DFT results

PET-OMat-S+D3(BJ) (machine-learned potential) run on BaMgPH (space group P63mc) finished: G_VRH = 29.32 GPa, Hill-averaged Young's modulus = 71.84 GPa, C11 = 84.63 GPa, C12 = 30.72 GPa, C13 = 24.69 GPa, C33 = 66.58 GPa
DFT (r2SCAN) run on InAl2As3 (space group I-4m2, tetragonal) finished: G_VRH = 38.81 GPa, Hill-averaged Young's modulus = 98.26 GPa, C11 = 130.4 GPa, C12 = 27.80 GPa, C13 = 52.37 GPa
PET-MAD-S 1.6+D3(BJ) (machine-learned potential) run on MgCdZn2O4 (space group P-42m, tetragonal) finished: G_VRH = 32.42 GPa, Hill-averaged Young's modulus = 89.92 GPa, C11 = 154.7 GPa, C12 = 123.0 GPa, C13 = 122.3 GPa, C33 = 148.2 GPa
PET-MAD-S 1.6 (machine-learned potential) run on ZnGa4P4S (space group R3m) finished: G_VRH = 46.50 GPa, Hill-averaged Young's modulus = 116.0 GPa, C11 = 147.9 GPa, C12 = 44.92 GPa, C13 = 36.04 GPa, C33 = 157.3 GPa
MACE-MPA-0 (machine-learned potential) run on Pt5Zn (space group C2/m, monoclinic) finished: G_VRH = 62.54 GPa, Hill-averaged Young's modulus = 172.0 GPa, polycrystalline Poisson's ratio ν (Hill average) = 0.375, longitudinal acoustic velocity (polycrystalline average) = 4.074 km/s, polycrystalline transverse sound velocity = 1.823 km/s, Debye temperature from elastic constants = 246.6 K
EAM (force field) run on TaPt8 (space group I4/mmm, tetragonal) finished: G_VRH = 45.78 GPa, Hill-averaged Young's modulus = 129.4 GPa, C11 = 327.2 GPa, C12 = 190.0 GPa, C13 = 229.0 GPa, C33 = 275.1 GPa
PET-OMat-S (machine-learned potential) run on Nb3Cu2Al (space group P4/mmm, tetragonal) finished: G_VRH = 51.77 GPa, Hill-averaged Young's modulus = 139.6 GPa, C11 = 226.4 GPa, C12 = 118.8 GPa, C13 = 122.7 GPa, C33 = 198.7 GPa
DFT (r2SCAN) run on Ba2P (space group Pnnm, orthorhombic) finished: G_VRH = 9.41 GPa, Hill-averaged Young's modulus = 25.00 GPa, polycrystalline Poisson's ratio ν (Hill average) = 0.329, longitudinal acoustic velocity (polycrystalline average) = 3.181 km/s, polycrystalline transverse sound velocity = 1.607 km/s, Debye temperature from elastic constants = 149.2 K
hybrid DFT (HSE06) run on Cs2RhF5 (space group P4/mmm, tetragonal) finished: G_VRH = 13.45 GPa, Hill-averaged Young's modulus = 34.01 GPa, C11 = 34.36 GPa, C12 = 7.82 GPa, C13 = 12.03 GPa, C33 = 117.4 GPa
PET-OMAD-S (machine-learned potential) run on Ta2CuCS2 (space group P3m1, trigonal) finished: G_VRH = 44.45 GPa, Hill-averaged Young's modulus = 122.0 GPa, C11 = 229.6 GPa, C12 = 90.12 GPa, C13 = 136.4 GPa, C33 = 286.8 GPa
DFT (PBEsol) run on CsNaLiLaI6 (space group R3) finished: G_VRH = 4.32 GPa, Hill-averaged Young's modulus = 11.57 GPa, C11 = 20.84 GPa, C12 = 11.84 GPa, C13 = 7.20 GPa, C33 = 15.86 GPa
DFT (r2SCAN) run on HgAg2SiS4 (space group I-42m, tetragonal) finished: G_VRH = 16.46 GPa, Hill-averaged Young's modulus = 45.42 GPa, C11 = 77.85 GPa, C12 = 56.45 GPa, C13 = 54.93 GPa
PET-OMAD-S (machine-learned potential) run on W3Ta4Mo5 (space group Imm2) finished: G_VRH = 80.52 GPa, Hill-averaged Young's modulus = 217.4 GPa, ω_max(Γ) of the simulation cell = 231.2 cm⁻¹, mixing energy relative to WMo3 and WTa3 in the Fm-3m structure = -87.41 meV/atom, polycrystalline Poisson's ratio ν (Hill average) = 0.350, longitudinal acoustic velocity (polycrystalline average) = 4.811 km/s
DFT (PBEsol) run on RbAlBr6 (space group P1, triclinic) finished: G_VRH = 2.49 GPa, Hill-averaged Young's modulus = 6.44 GPa, polycrystalline Poisson's ratio ν (Hill average) = 0.295, longitudinal acoustic velocity (polycrystalline average) = 1.630 km/s, polycrystalline transverse sound velocity = 0.879 km/s
EAM (force field) run on WCuAl (space group Imma, orthorhombic) finished: G_VRH = 59.32 GPa, Hill-averaged Young's modulus = 159.5 GPa, polycrystalline Poisson's ratio ν (Hill average) = 0.345, longitudinal acoustic velocity (polycrystalline average) = 4.906 km/s, polycrystalline transverse sound velocity = 2.389 km/s, Debye temperature from elastic constants = 326.9 K
BEEF-vdW run on CdPbBr6 (space group R-3, rhombohedral) finished: G_VRH = 7.71 GPa, Hill-averaged Young's modulus = 19.98 GPa, C11 = 23.65 GPa, C12 = 9.04 GPa, C13 = 12.86 GPa